Q: What does r2SCAN on HSE06 geometries give for the (Al_Ge + Al_Ge) complex in α-quartz GeO2 (charge -1, spin 1/2, about C1 symmetry, nucleus: Ge with 4 O at 1.71 to 1.76 Å, 3.97 Å from the atom with the most spin)?
A: The ⁷³Ge quadrupolar coupling constant is 23.8 MHz and the site spin magnetisation (Voronoi-cell integration) is 0.000 electrons.